* bilayer of GaSe-type GaInS2 (S-Ga-In-S from the bottom) midway between AbbA BccB and AbbA CaaC stacking, sites labeled bottom to top, uppercase for anions and lowercase for cations: HSE06-D3(BJ) on r2SCAN+rVV10 geometries (remark: not checked against measurements) electrostatic potential step (vacuum above minus below) -827.2 mV
* hydroxylated hexagonal La2O3(0001) (10.0 OH/nm²), C atom (in C9H24HfN3; bonded to 3 H and C; one of 3 alike) of the adsorbed product of the step O-H* + Hf(NEtMe)4 → O-Hf(NEtMe)3* + HNEtMe, coverage = 0.83/nm2: r2SCAN on r2SCAN+rVV10 geometries (remark: one of several forms of this termination; the surface is metastable, as it has a lower form; the product may have lower forms) Bader charge of C (ground state) 0.06 e, range of the initial-state C 1s shifts over the like atoms (highest less lowest) 0.27 eV
* Rh in Fm-3m, randomly placed As atoms on Rh sites, 2.9 per 100 lattice sites, atoms at rest, averaged over directions: PBEsol + Kubo-Greenwood residual resistivity 11.5 μΩ cm, residual resistivity per defect concentration 4.0 μΩ cm per % of sites
* HBr adsorbed on the clean adatom–rest-atom reconstructed Si(111)-(2×2) surface, coverage 0.65 per nm², reacted: split into Br (on Si) and H (on Si), 1 Br-H bond opened: RPBE-D3//r2SCAN+rVV10 (remark: the same calculation in r2SCAN+rVV10 missed its lab check; other products may be lower) reactive adsorption energy from the gas (negative if exothermic) -2.41 eV
* Co/Si-terminated CoSi(100) precovered with 1.9 (EtCp) per nm², with SiHCl2 adsorbed, A = 1.56 nm²: r2SCAN+rVV10//rev-vdW-DF2 (remark: the same calculation in rev-vdW-DF2 missed its lab check on clean surfaces; the slab's lower magnetic state isn't used; the clean surface's cell may differ in width) change in adsorption energy from the clean surface (positive if weaker) 0.23 eV
* zinc-blende GaAs in F-43m, Bi on As's site, neutral: PBEsol (partly with r2SCAN force constants) + T-matrix (remark: not checked against measurements) lowest resonant phonon-scattering frequency (sharp or broad, from the scattering phase shifts) 1.5 THz
* reaction SiHCl3* → SiCl3* + H* on Ni-terminated δ-Ni2Si(100) (axes b < a < c) precovered with 5.7 CO per nm², A = 1.05 nm²: harmonic transition-state theory on r2SCAN+rVV10//rev-vdW-DF2 (remark: the same calculation in rev-vdW-DF2 missed its lab check on clean surfaces' barriers; the layer rearranges into a higher form than its reference, and a lower one may exist; may be too fast, as any rise to the separated fragments isn't counted) log10 of the reaction probability per collision from the gas (300 °C, if the layer doesn't block it) 0.0
* underdense amorphous InGaZnO4 of density 5.53 g/cm³, Zn atom (bonded to 5 O; 2.93 Å from the defect) at interstitial H (charge +1; as a hydroxyl; nearest metals Zn at 2.4 Å, Ga at 2.7 Å, Zn at 2.8 Å, Ga at 2.8 Å and Zn at 2.9 Å): HSE06 on r2SCAN geometries (remark: such values missed their lab check; a learned potential made the glass) quadrupole coupling C_Q of ⁶⁷Zn -21.0 MHz
* tetragonal lead titanate, interstitial manganese: HSE06 (remark: a lower state may be missing; this method missed its lab check on levels) emission width at 300 K (hole capture at charge +2) 0.45 eV
* copper in Fm-3m, No. 225, Mn-P complex formed by replacing two Cu atoms with one Mn and one P, 108-site cell, d_pair = 2.56 Å, site-to-site distance 2.53 Å, 4 host neighbors in common: PBEsol on rescaled r2SCAN geometries (remark: the same calculation in r2SCAN missed its lab check on indium's pairs in Cu and Ag) binding energy (positive if they attract) 0.115 eV
* Hf-O hydrolysis step in acidic wet etching of HfO2 (modeled by the HfF3-OHf(OH)3 cluster) with aqueous H3O⁺, reactants plus 3 explicit H2O, etchant conc. 1 M, hydrolysis route: ωB97M-V/C-PCM//B3LYP-D4 (remark: this method missed its lab check; the metal has fewer neighbors than in many solids, so may react far more easily than its film; the metal may hold too few waters; ωB97M-V's barriers on metals are below measured ones; forms with a further bridge, which can be much lower, were left out) Gibbs energy barrier at 25 °C (largest rise from the reactants or any minimum reached first) 78.9 kJ/mol, log10 of the Eyring rate per bond in s⁻¹ (25 °C, 1 mol/L of etchant) -1.0
* As dangling bond backed by one each of Al, Ga and In, with an Br atom added, near the interface of Al2O3 on As-terminated In0.5Ga0.5As(001), 0.8 Å inside In0.5Ga0.5As from interface 2, where its bottom As-terminated (001) surface meets Al2O3: HSE06 (remark: one site in one model; the passivant doesn't stay bonded at the defect; the defect moves or rebonds away from this site) net spin moment (charge state -1) 1 μB, length of the Br atom's shortest bond, to Al (charge state -1) 2.453 Å, intrinsic atomic orbital (IAO) charge of the Br atom (charge state -1) -0.16 e, largest Hirshfeld spin of one atom, on As (charge state -1) 0.19 μB